r2SCAN run on TiGe2O6 (C2/c) finished: mass per unit volume = 4.15 g/cc, ΔE vs. competing phases = 51 meV per atom, cohesive energy Ec = 5.55 eV atom⁻¹
r2SCAN run on YSc2Al9 (P-3m1) finished: mass per unit volume = 3.29 g/cc, ΔE vs. competing phases = 21 meV per atom, cohesive energy Ec = 4.17 eV atom⁻¹, D(EF) = 0.32 per eV per atom
r²SCAN+rVV10 run on Mg2PtAu (Fm-3m) finished: mass per unit volume = 11.27 g/cc, ΔE vs. competing phases = 23 meV per atom, cohesive energy Ec = 4.10 eV atom⁻¹, D(EF) = 0.28 per eV per atom
r2SCAN run on SiPN3 (P2_1) finished: mass per unit volume = 3.00 g/cc, cohesive energy Ec = 5.30 eV atom⁻¹
r2SCAN run on CoNiSi4 (P4/mmm) finished: mass per unit volume = 5.03 g/cc, ΔE vs. competing phases = -27 meV per atom, cohesive energy Ec = 5.10 eV atom⁻¹, D(EF) = 0.17 per eV per atom
r2SCAN run on TiTaNbO4N2 (P-1) finished: mass per unit volume = 7.36 g/cc, ΔE vs. competing phases = 30 meV per atom, cohesive energy Ec = 6.91 eV atom⁻¹
r²SCAN+rVV10 run on HgIn4P4S (R3m) finished: mass per unit volume = 5.31 g/cc, ΔE vs. competing phases = 26 meV per atom, cohesive energy Ec = 3.20 eV atom⁻¹
r2SCAN run on CsSnBi (P-4m2) finished: mass per unit volume = 5.81 g/cc, ΔE vs. competing phases = 7 meV per atom, cohesive energy Ec = 2.45 eV atom⁻¹
r²SCAN+U run on rhodium orthovanadate (Pnc2) finished: mass per unit volume = 6.00 g/cc, ΔE vs. competing phases = 10 meV per atom
r²SCAN+rVV10 run on 4H-stannic selenide finished: mass per unit volume = 5.82 g/cc, ΔE vs. competing phases = -67 meV per atom, cohesive energy Ec = 3.40 eV atom⁻¹ [observed: SnSe2 (P-3m1): cohesive energy 3.03 eV per atom (heats of formation); SnSe2 (trigonal, P-3m1): density 6.01 g/cm³]
r2SCAN run on TiIrPt6BeSi (I4mm) finished: mass per unit volume = 16.46 g/cc, ΔE vs. competing phases = 43 meV per atom, cohesive energy Ec = 6.17 eV atom⁻¹, D(EF) = 0.40 per eV per atom
r²SCAN+rVV10 run on K2HfReO6 (P-6m2) finished: mass per unit volume = 6.38 g/cc, ΔE vs. competing phases = 156 meV per atom, cohesive energy Ec = 5.77 eV atom⁻¹
revTPSS run on TiV2Mo6 (P-31m) finished: mass per unit volume = 8.99 g/cc, D(EF) = 0.71 per eV per atom
r2SCAN run on CoRuPS (Pmn2_1) finished: mass per unit volume = 6.80 g/cc, ΔE vs. competing phases = 174 meV per atom, cohesive energy Ec = 4.77 eV atom⁻¹, D(EF) = 0.08 per eV per atom
r2SCAN run on Mn3Ni2Zn (P4/mmm) finished: mass per unit volume = 7.37 g/cc, ΔE vs. competing phases = -1 meV per atom, cohesive energy Ec = 3.64 eV atom⁻¹, D(EF) = 0.37 per eV per atom
r2SCAN run on NaFeS2 (I-42d) finished: mass per unit volume = 2.60 g/cc, cohesive energy Ec = 3.82 eV atom⁻¹
r²SCAN+rVV10 run on InSb2Se4Cl (C2/m) finished: mass per unit volume = 5.66 g/cc, ΔE vs. competing phases = 35 meV per atom, cohesive energy Ec = 3.08 eV atom⁻¹
r²SCAN+U run on TaW5O18(NO2) (Cmm2) finished: mass per unit volume = 6.47 g/cc, ΔE vs. competing phases = 29 meV per atom
r2SCAN run on Zr6CO2 (P-31m) finished: mass per unit volume = 6.71 g/cc, ΔE vs. competing phases = 71 meV per atom, cohesive energy Ec = 6.79 eV atom⁻¹, D(EF) = 0.82 per eV per atom
r2SCAN run on argentic oxide (P4_2/mmc) finished: mass per unit volume = 7.08 g/cc, ΔE vs. competing phases = -32 meV per atom, cohesive energy Ec = 3.01 eV atom⁻¹, D(EF) = 0.42 per eV per atom [observed: AgO (P21/c): density 7.4 g/cm³ (pycnometer)]
r²SCAN+rVV10 run on Ba4Bi2Cd2O10(O2) (P1) finished: mass per unit volume = 7.23 g/cc, ΔE vs. competing phases = 69 meV per atom, cohesive energy Ec = 4.45 eV atom⁻¹
r2SCAN run on Fe3N (C2221) finished: mass per unit volume = 7.19 g/cc, ΔE vs. competing phases = 76 meV per atom, cohesive energy Ec = 4.71 eV atom⁻¹, D(EF) = 0.44 per eV per atom [observed: Fe3N (P6322): density 7.36 g/cm³]
r2SCAN run on TlMn4O8 (Cm) finished: mass per unit volume = 6.48 g/cc, ΔE vs. competing phases = -4 meV per atom, cohesive energy Ec = 4.83 eV atom⁻¹
r2SCAN run on In2HfO5 (Pnma) finished: mass per unit volume = 7.91 g/cc, ΔE vs. competing phases = 109 meV per atom, cohesive energy Ec = 5.64 eV atom⁻¹